Simulation summary

The Si_{Al}-Y_{Al} associate in aluminium nitride (lowest-energy configuration for each charge state) was studied in DD-r²SCAN (remark: not checked against measurements), where its lowest principal value of the force dipole tensor at defect charge q = 0 (positive when it dilates the crystal) equals 13.0 eV, its intermediate eigenvalue of the elastic dipole tensor in charge state 0 (positive for lattice expansion) equals 13.3 eV and its largest principal value of the elastic dipole tensor in charge state 0 (positive for lattice expansion) equals 18.0 eV.
diffusion of the pair of substitutional P and a vacancy on Al sites along the (112)[1-10] symmetric tilt grain boundary in θ-CuAl2 was studied in PBEsol (remark: not checked against measurements), where its defect segregation energy with respect to bulk CuAl₂ (negative = bound) equals -1.04 eV.
The ligand transfer F* + SOCl2 → Cl* + SOFCl, which hands Cl to a top Ga atom (originally bonded to 5 F) on GaF3(01-12) at its fivefold site (2.01 nm² cell) was studied in r²SCAN+rVV10 (remark: not checked against measurements), where its energy of the deepest well located, relative to the separated reactants equals -1.60 eV.
A C atom (in a molecule with no bond to the surface; bonded to 2 H and 2 C; one of 2 alike) of intact adsorbed BuPO3H2 on hydroxylated (0001) surface of α-Al₂O₃ with a bridging OH density of 15.3 nm⁻² (at a coverage of 0.73/nm²) was studied in HSE06 ΔSCF on r²SCAN+rVV10 geometries (remark: not checked against measurements), where its core-level C 1s binding-energy shift (relative to C bonded to 2 H and 2 C in gaseous BuPO3H2, a mean over 2 such atoms) equals -0.96 eV.
Within r²SCAN with HSE06 band edges, Er on B's site in cubic BAs (space group F-43m) (in the growth that favours it most, with chemical potentials relative to the elements of -3.52 eV for Er and -0.24 eV for B) (remark: not converged with the cell's size; the guest's 4f shell is frozen; not checked against measurements) is found to have an E_f(q = +2, EF = E_VBM) of 6.17 eV, an E_f(q = +1, EF = E_VBM) of 6.49 eV, an E_f(q = 0, EF = E_VBM) of 7.05 eV and a formation energy with the Fermi level at midgap of 7.05 eV.
An O atom (neighbours Zn at 1.95 Å (which has 4 O), Zn at 2.00 Å (4 O), Zn at 2.11 Å (4 O), In at 2.52 Å (4 O); 4.33 Å from the defect) at an O vacancy holding one H (charge 0; as H on metal; the missing O was bonded to 1 In, 1 Ga and 2 Zn; nearest metals Ga at 1.9 Å, Zn at 2.0 Å, Zn at 2.3 Å, In at 2.8 Å and Ga at 3.6 Å) in a-InGaZnO (In:Ga:Zn = 1:3:6) was studied in LAK on r²SCAN geometries (remark: not checked against measurements; a learned potential made the glass; it may ionize in a larger cell; this form is never the stable one in HSE06), where its isotropic hyperfine interaction constant of the ¹⁷O nucleus equals -150 MHz, its smallest-magnitude principal value of the ¹⁷O hyperfine tensor equals -137 MHz, its principal value of A(¹⁷O) with the second-largest magnitude equals -138 MHz and its ¹⁷O hyperfine coupling Azz (largest-magnitude principal value) equals -176 MHz.
Within r2SCAN, Pt substituting for Nb at the unstable stacking fault for 1/2[1-11] slip on (110) in columbium (space group No. 229) is found to have a Q_Bader(Pt), site nearest the fault plane of -1.85 e, a nearest-neighbour distance of Pt at the site closest to the fault plane of 2.758 angstrom, a net atomic charge of Pt from Bader analysis, far from the fault of -1.88 e, a dNN(Pt) far from the fault of 2.857 angstrom and a relaxation volume far from the fault of -4.6 Å^3.
Vanadium (V, which isn't a vacancy) on Si's site in 4H-SiC (space group P63mc) (in its lowest form at each charge) was studied in HSE06 (remark: not checked against measurements), where its relaxation volume in charge state +1 with the Fermi level at the valence band maximum equals 1.9 Å^3, its V_rel (q = +1, EF = CBM) equals 2.2 Å^3, its slope of defect formation energy vs. (001) biaxial tensile strain, charge state +1, Fermi level at VBM equals -91 meV/% and its strain derivative of the defect formation energy under uniaxial tension along [100], charge state +1, Fermi level at the VBM equals -36 meV/%.
Within LAK on r²SCAN geometries, an O atom (bonded to 3 In and 1 Zn; 3.49 Å from the defect) at interstitial H (charge -1; as a hydroxyl; nearest metals Zn at 2.2 Å, Zn at 2.2 Å, Zn at 2.6 Å, In at 2.7 Å and In at 2.9 Å) in amorphous In-Zn oxide (In:Zn = 1:2) (remark: such values missed their lab check; a learned potential made the glass; it may ionize in a larger cell; metals trap two of the electrons, and in HSE06 such forms are almost never as stable as charge +1) is found to have a ¹⁷O QCC (C_Q) of 2.65 MHz.
Within r²SCAN ΔSCF on r²SCAN+rVV10 geometries, an Al atom (in AlCl; bonded to Cl, and to 3 O of the surface) of the adsorbed product of the step O-H* + O-AlCl2* → (O)2AlCl* + HCl (earlier: AlCl3 monomer binds at O-H and loses Cl as HCl) on OH-terminated α-cristobalite SiO₂(101) bearing 4.9 single Si–OH groups per square nanometer (at a coverage of 0.61/nm²) (remark: not checked against measurements; the product may have lower forms) is found to have a ΔEB(Al 2p3/2) relative to Al bound to 3 Cl in AlCl₃(g) of -1.79 eV, an initial-state part of BE(Al 2p3/2) − BE(2p3/2 of Al bonded to 3 Cl in AlCl₃ gas) of -1.32 eV and a screening contribution to the Al 2p3/2 binding energy shift with respect to Al bound to 3 Cl atoms in gaseous AlCl₃ of -0.47 eV.
The Fe_{Ga}-In_{Ga} associate in gallium mononitride (spin-polarized, total moment 5 μB at charge state 0 and 4 μB at charge state -1, not the lowest-energy structure but a metastable one at charge state -1) was studied in DD-r²SCAN (remark: such barriers missed their lab check, and real ones can be far lower), where its classical barrier for electron capture at charge state 0 (configuration-coordinate diagram) equals 0.00 eV and its ΔEb for e⁻ capture (Marcus), initial charge state 0 equals 0.00 eV.
Within r2SCAN, the Be_{B}-Si_{B} associate in c-boron nitride (charge 0, Cs symmetry, atom: the defect's Si, with 4 N as neighbours) is found to have a maximum eigenvalue of the atom's 3×3 on-site Hessian block (all other atoms frozen) of 53.6 eV/Å², an on-site IFC (intermediate axis, other atoms fixed) of 47.8 eV/Å² and a self-force constant along the softest principal axis with the rest of the lattice frozen of 45.4 eV/Å².
Within r2SCAN, a Ga atom (neighbours O at 1.84, 1.85, 1.86, 1.99 and 2.16 Å; nearest metal Zn at 2.98 Å; 4.64 Å from the defect) at an O vacancy (charge +1; the missing O was bonded to 3 Ga; nearest metals Ga at 1.6 Å, Ga at 2.1 Å, Ga at 2.2 Å, Ga at 3.1 Å and Zn at 3.3 Å) in amorphous gallium-zinc oxide (2:1 Ga:Zn) (remark: not checked against measurements; a learned potential made the glass; this method's Ga and In couplings were 30 to 70% too small in two measured radicals; the isotropic part lacks core polarization; this form is never the stable one in HSE06) is found to have a ⁶⁹Ga isotropic HFC constant of 33.5 MHz, a smallest-magnitude principal value of the ⁶⁹Ga hyperfine tensor of 31.1 MHz, an intermediate-magnitude ⁶⁹Ga A-tensor principal component of 31.6 MHz and a ⁶⁹Ga hyperfine tensor eigenvalue of greatest magnitude of 37.7 MHz.
K_i in amorphous HfAl₂O₅ (q = +1, mean over supercells) was studied in PBEsol on r²SCAN geometries (remark: not checked against measurements; a learned potential made the glass; the glass settles at the lowest site, which raises the barrier; a lower path may be missing), where its activation barrier for moving 10 Å from the ground-state site equals 3.28 eV.
Within PBEsol (partly with r²SCAN force constants) + T-matrix and Boltzmann transport, the point defect Si_{Zr} in monoclinic zirconium(IV) oxide (neutral, Si relaxed off-center, defect concentration 1 × 10²⁰ cm⁻³, directionally averaged) (remark: the same calculation in r2SCAN missed its lab check; the host's anharmonic force constants fit less well than usual) is found to have a thermal conductivity (lattice part, 200 K) of 11.8 W/(m K), a thermal conductivity (lattice part, 400 K) of 6.62 W/(m K) and a thermal conductivity (lattice part, 600 K) of 4.82 W/(m K).
Within harmonic transition-state theory on rev-vdW-DF2, the reaction CH2CHCCCHCHC* → CHCHCCCHCHC* + H* on Ir(100) (remark: this method missed its lab check on barriers) is found to have a log10(kf/s⁻¹) at 200 °C of 10.8, a log10(kf/s⁻¹) at 300 °C of 11.2, a log10(kf/s⁻¹) at 400 °C of 11.5 and a log10 of the reverse reaction rate per site in s⁻¹ at unit coverages and 300 °C of 7.5.
The Sn_{Hf}-Hᵢ associate in monoclinic hafnium(IV) oxide (net spin moment: 1 μB for charge -2, 0 μB for charge -3) was studied in HISS (remark: one charge is never the lowest (negative U); the pair isn't bound at some charges; the host also self-traps holes; such values missed their lab check), where its PL FWHM (0 K, hole capture, initial charge -3) equals 0.53 eV.
A B atom (in BH2; bonded to 2 H, and to N and Ti of the surface) of the adsorbed product of the step BH3 → BH2* + H* on bare TiN(100) surface (at a coverage of 0.86/nm²) was studied in r²SCAN ΔSCF on r²SCAN+rVV10 geometries (remark: not checked against measurements; the product may have lower forms), where its B 1s BE shift from B with 3 bonded H neighbors in BH₃ vapor (WF of the adsorbate-free surface added) equals -6.23 eV, its boron 1s chemical shift (initial-state part, relative to boron bonded to 3 H in BH₃ vapour, after adding the work function of the surface without adsorbates) equals -0.96 eV and its final-state (FS) term of the B 1s CLS (ref. B bound to 3 H in BH₃ gas, adsorbate-free surface WF added) equals -5.27 eV.
indium-doped ZrO₂ in the polar Pca2_1 phase, In on 6.25% of cation sites with compensating V_O on 1.56% of O sites (-2% biaxially strained (111) film, disorder represented by a single Zr₃₀In₂O₆₃ SQS, concerted polarization flip along the tetragonal pathway) was studied in PBEsol (remark: not checked against measurements), where its ΔEsw (switching barrier) equals 24.3 meV per formula unit, its reaction energy of polarization switching, E_final − E_initial, without dopant rearrangement equals 6.5 meV per formula unit and its spontaneous polarization Ps (half the switched charge along c) equals 52.7 μC cm⁻².
Within r²SCAN+rVV10, anatase TiO₂(001) with 1.6 HF per nm² adsorbed on the clean surface (1.28 nm² slab cell) (remark: a rebuilt layer, which a real surface needn't reach; from a provisional projection; the starting surface has a lower form) is found to have a mean ICOHP for F-Ti pairs where the added F binds to 1 Ti of -5.39 eV and an average covalent bond order ICOBI between F and Ti for newly added F bonded to 1 Ti of 0.75.
Within rev-vdW-DF2, MoO₂Br₂* → MoOBr₂* + O* on Si-terminated tetragonal MoSi₂(112) with 16.9 preadsorbed Si atoms/nm² (slab cell with a surface area of 1.24 nm²) (remark: this method missed its lab check on clean surfaces' barriers; the layer has a lower arrangement that the search missed; the barrier may be too high, as the path starts above the reactants' lowest state; the surface itself rearranges; counts from the reactant's rearranged layer; the top may be too high, as its layer is in a higher form than the reactant's) is found to have a transition-state level on the energy profile, with the gas-phase reactant as zero of -2.00 eV and a transition-state energy relative to that on the clean surface, both referenced to the gas phase of 0.76 eV.
Within r²SCAN+rVV10, the reaction Ge-Se + HF → Ge-F + H-Se of one molecule with one Ge-Se bond in GeSe₂ in non-crystalline form (at a single Ge–Se bond (length 2.4 Å) picked for a low-lying product, the Ge attacked having 4 Se bonded and the Se leaving having 2 Ge, angled 79° to the bond, molecule beside it, pre-reaction) (remark: a learned potential made the glass) is found to have an attacked-Ge Bader charge of 0.99 e, a leaving Se Bader charge of -0.54 e, a q_Bader(F of the molecule) of -0.80 e and a Bader effective charge of the H atom that undergoes transfer of 0.73 e.
Hf on La's site next to Y on La's site in hexagonal La2O3 (space group P-3m1) (charge 0, spin 1/2, about C1 symmetry, nucleus: O with 1 Y at 2.23 Å and 3 La at 2.34 to 2.59 Å, part of the defect, 4.9 Å from the atom with the most spin) was studied in PBEsol on HSE06 geometries (remark: the sign means little, as η is near 1), where its nuclear quadrupole coupling constant of ¹⁷O equals 0.94 MHz.
Within TASK, near-interfacial V_O defect with one S atom added, a-ZrO₂ on a-Al₂O₃ (a-Al₂O₃ side of interface 1, d = 0.1 Å) (remark: one site in one model; a metastable level in HSE06; includes a wider rearrangement of the stack; an unsure charge correction; the same calculation in HSE06 missed its lab check) is found to have a Fermi level above the amorphous ZrO₂ VBM at which charge states +4 and +3 have equal formation energy of 1.64 eV.